DFT results

formula  space group  case  method  remark  result
bare AlN(10-10)  -  band of the antisymmetric Al-N stretch of N bonded to three Al and Hf (the 3rd highest in wavenumber of 3 such; one mode per cell) at the reacting site after the step Hf(NMe2)4 → Hf(NMe2)3* + NMe2*, 0.9 nm² cell  GGA-PBEsol  the product may have lower forms  mean length of the bonds involved in the stretch 1.921 Å
initially bare α-quartz SiO2(0001), closed by siloxane bridges, after replacing 4.9 O per nm² by S  -  1.44 nm² cell  rev-vdW-DF2//r2SCAN+rVV10  -  vacuum level shift relative to the unmodified surface, referenced to the electrostatic potential deep in the slab -0.03 eV
bulk ZnO (P63mc) in which titanium occupies 6.25% of the zinc positions (impurity density 2.6×10²¹ cm⁻³)  -  periodic array of neutral dopants, at the undoped r2SCAN lattice, site symmetry m, no spin-orbit coupling  r²SCAN  not checked against measurements; another form is close in energy, and other methods may prefer it  total magnetic moment per dopant 1 Bohr magnetons; spin magnetic moment at the Ti site 0.87 Bohr magnetons; spin moment on the atoms adjacent to Ti 0.00 Bohr magnetons
amorphous In-Ga-Zn-O (In:Ga:Zn = 3:2:1)  -  O atom (bonded to 3 In and 1 Zn; 3.25 Å from the defect) at interstitial H (charge +1; as a hydroxyl; nearest metals Ga at 2.4 Å, Zn at 2.7 Å, In at 2.7 Å, Ga at 2.8 Å and In at 3.2 Å)  HSE06 on r2SCAN geometries  such values missed their lab check; a learned potential made the glass; the sign means little, as η is near 1  C_Q (e²qQ/h) of ¹⁷O -2.38 MHz
amorphous In-Ga-Zn oxide (In:Ga:Zn = 4:1:1)  -  O atom (bonded to 4 In at 2.13 to 2.35 Å), defect-free, quenched sample 5  r²SCAN  such values missed their lab check; a learned potential made the glass; the sign means little, as η is near 1  C_Q (e²qQ/h) of ¹⁷O 2.67 MHz; ηQ 0.95
ZrSi₂  Cmcm  interstitial helium (Heᵢ) diffusion  PBEsol on rescaled r2SCAN geometries  not checked against measurements; reaching this path from the most stable site may cost more  diffusion barrier along [001] without ZPE correction 1.26 eV; migration energy Em along [001] including r2SCAN ZPE 1.22 eV
protonolysis reaction Ga(CH₃)₃(g) + CH₃SH(g) → Ga(CH₃S)(CH₃)₂(g) + CH₄(g)  -  -  ωB97M-V//ωB97X-D3(BJ)  this method missed its lab check on activation energies  activation enthalpy at 298 K relative to the separated reactants on the singlet surface 45.7 kJ mol⁻¹
H_ad–Ru_W complex, free-standing 2H-phase WSe₂ single layer  -  -  rev-vdW-DF2  the same atoms are lower as another defect; such values missed their lab check  (+/0) CTL above the VBM 0.60 eV; (+/0) CTL below the CBM 1.00 eV; (+1/0) transition level referenced to vacuum -4.72 eV; (0/−) CTL above the VBM 1.30 eV; (0/−) CTL below the CBM 0.30 eV; (0/-1) transition level referenced to vacuum -4.01 eV